Computed values

r2SCAN+rVV10 run on NaOs₂O₄ (P1̄) finished: crystal density = 9.04 g/cm³, energy above the lowest-energy combination of other phases = 219 meV atom⁻¹, cohesion energy = 5.32 eV atom⁻¹
r2SCAN+rVV10 run on CuSiB6 (C2/m) finished: crystal density = 3.55 g/cm³, energy above the lowest-energy combination of other phases = 103 meV atom⁻¹, cohesion energy = 5.77 eV atom⁻¹
PBE run on Cs₆CdP₂Te (R3̄m) finished: crystal density = 3.59 g/cm³, energy above the lowest-energy combination of other phases = 1 meV atom⁻¹, cohesion energy = 2.00 eV atom⁻¹
HSE06 run on rock-salt zirconium(III) nitride finished: crystal density = 7.36 g/cm³ [expt.: density 7.349 g/cm³ (NaCl type, X-ray density)]
r2SCAN run on Ca₃Fe₄TiO₁₂ (Cm) finished: crystal density = 4.59 g/cm³, energy above the lowest-energy combination of other phases = 82 meV atom⁻¹, cohesion energy = 5.52 eV atom⁻¹, total density of states (TDOS) at E_F = 0.08 per eV per atom
r2SCAN+rVV10 run on RbAg₃Se₂ (C2/m) finished: crystal density = 6.44 g/cm³, energy above the lowest-energy combination of other phases = -12 meV atom⁻¹, cohesion energy = 3.13 eV atom⁻¹
r2SCAN+U run on lithium iron dioxide (P4₁2₁2) finished: crystal density = 3.42 g/cm³, energy above the lowest-energy combination of other phases = 26 meV atom⁻¹ [expt.: LiFeO2 (cubic, Fm-3m): density 4.368 g/cm³ (single crystal)]
r2SCAN run on NaAuF4 (I4/mcm) finished: crystal density = 5.98 g/cm³, cohesion energy = 3.25 eV atom⁻¹ [expt.: density 5.88 g/cm³ (KBrF4 type, powder, X-ray density)]
r2SCAN run on V₂O(BO₃) (Pnma) finished: crystal density = 4.34 g/cm³, energy above the lowest-energy combination of other phases = 8 meV atom⁻¹, cohesion energy = 6.41 eV atom⁻¹, total density of states (TDOS) at E_F = 0.38 per eV per atom
PBE run on Sc₃Sb (Pm3̄m) finished: crystal density = 4.69 g/cm³, energy above the lowest-energy combination of other phases = 106 meV atom⁻¹, cohesion energy = 4.25 eV atom⁻¹, total density of states (TDOS) at E_F = 1.14 per eV per atom
r2SCAN run on VBC (Cmcm) finished: crystal density = 5.04 g/cm³, energy above the lowest-energy combination of other phases = 462 meV atom⁻¹, cohesion energy = 6.31 eV atom⁻¹, total density of states (TDOS) at E_F = 0.42 per eV per atom
r2SCAN run on YCo₄B₄ (P4₂/nmc) finished: crystal density = 7.06 g/cm³, total density of states (TDOS) at E_F = 0.29 per eV per atom